First-principles data

PbGe(BO3)2 (No. 148), interstitial hydrogen atom (H_i) by the study of a defect in DD-RSH-CAM (with r²SCAN+rVV10's lattice and size correction) → defect acceptor ionization energy EA − EV from DD-RSH-CAM 4.17 eV, DD-RSH-CAM depth of the defect's deepest level from the nearer band edge 2.73 eV, DD-RSH-CAM donor ionization energy of interstitial hydrogen (level below EC) 2.73 eV, DD-RSH-CAM defect formation energy of the +1 hydrogen interstitial at the valence band edge (relative to gaseous H2) -2.32 eV
tetragonal germanium disulfide(110) surface (No. 122) by r²SCAN+rVV10 → ionisation energy 6.19 eV
MnCo8 intermetallic (No. 139), face: (0 0 1) by DFT (r2SCAN) → area-weighted mean surface energy from the Wulff construction 2.44 J m⁻², relative area of the most exposed facet family in the Wulff construction 33 %, Wulff shape flatness 1, elongation of the Wulff shape 1.01, sphericity (Wulff construction) 0.96, formation energy of a 5-nanometer particle 0.205 eV/atom
Y5Ir2O12 (yttrium iridium oxide) (No. 12) by r²SCAN+rVV10 → elongation of the Wulff shape 1.138, Wulff shape flatness 1.18, relative area of the most exposed facet family in the Wulff construction 41 %, area-weighted mean surface energy from the Wulff construction 1.45 J m⁻², formation energy of a 5-nanometer particle -2.765 eV/atom, sphericity (Wulff construction) 0.91
BaTaO3 (barium tantalum oxide) (No. 221), (100)-oriented surface by DFT (r2SCAN) → surface energy σ 1.28 J m⁻²
Sr4Bi6O19 (I23), interstitial H by DFT (r2SCAN) (remark: may include the filling of a band) → binding energy of a single interstitial H atom 1.69 eV
YZrN2 (yttrium zirconium nitride) (No. 166), interstitial zinc atom (Zn_i) by DFT (r2SCAN) → binding energy of a single interstitial Zn atom -7.16 eV, insertion voltage V_ins (one Zn atom added) -3.58 V, volume occupied by a single inserted Zn atom 18.9 Å3, net cell magnetic moment change ΔM for one added Zn atom 0.00 μB
Pr3Si2S8Cl (C2/c) by r²SCAN+rVV10 (remark: 4f moments left out) → magnetic moment per atom 0.00 Bohr magnetons per atom
copper aluminum ditelluride(110) surface (No. 122), atoms: as cut, against: CdTe by r²SCAN+rVV10 → depth of the valence band maximum below the vacuum level in semilocal DFT 4.85 eV, electron affinity at the semilocal level 3.16 eV
Bi2NiO6 (bismuth nickel oxide) (No. 136), neutral vacant oxygen site (Va_O), under oxygen-rich conditions by DFT (r2SCAN) → ΔEf 1.27 eV
D8m pentatungsten trisilicide(213) surface by DFT (r2SCAN) → surface energy σ 1.95 J m⁻²
Ca9Ge5 (calcium germanide) (No. 176), (0001)-oriented surface by RPBE → E_ads(C) from RPBE 3.00 eV
Zr3RuO (Cmcm), interstitial P by DFT (r2SCAN) → net cell magnetic moment change ΔM for one added P atom 0.00 μB
AuRuTe4 (P2/m) by DFT (r2SCAN) → theoretical density 8.25 g cm⁻³, energy relative to competing phases 57 meV per atom, cohesion energy 3.31 eV/atom, total density of states (TDOS) at EF 0.40 per eV per atom
LiAg7Ta4Nb4O24 (I4mm), (101) surface by DFT (r2SCAN) → surface energy σ 1.17 J m⁻²
HfSeI (No. 131) by r²SCAN+rVV10 → theoretical density 7.83 g cm⁻³, energy relative to competing phases 17 meV per atom, cohesion energy 4.87 eV/atom, total density of states (TDOS) at EF 0.40 per eV per atom
Tm2S3 (P21/m) by DD-RSH-CAM (remark: 4f levels left out) → computed band-gap energy 2.27 eV; vs measured: Tm2S3 (cubic): band gap 2.43 eV
La3AlSn3 intermetallic (No. 63) by DFT (r2SCAN) (remark: the magnetic order is undecided) → maximum local moment m_max 0.08 μB, saturation magnetization 0.03 T, magnitude of the spin polarization at the Fermi level 2 %
spinel Sn3N4 (Fd-3m) by derived from a search for surface states (r²SCAN) (remark: may differ on a face or cut of like energy) → surface band gap as a percentage of the bulk gap at the semi-local level 8 %
SrSn3O4 (strontium tin oxide) (No. 190) by DFT (r2SCAN) → computed minimum direct band gap 2.00 eV
thiospinel CuTi2S4 (No. 227) by r²SCAN+rVV10 (remark: with most of the surface rearranged) → elongation of the Wulff shape 1, Wulff shape flatness 1, area-weighted mean surface energy from the Wulff construction 0.807 J m⁻², formation energy of a 5-nanometer particle -1.260 eV/atom, sphericity (Wulff construction) 0.92
K5GeAs3 (No. 62) by DFT (r2SCAN) → bulk modulus B0 18 GPa
samarium pyrogermanate (No. 12) by DFT (r2SCAN) (remark: 4f moments left out) → magnetic moment per atom 0.00 Bohr magnetons per atom
CuCdAlTe3 (copper cadmium aluminum telluride) (No. 8), (010)-oriented surface by the study of adsorption in HSE06 (starting from r²SCAN's structures) → ΔE_ads(CO) at the HSE06 level -0.46 eV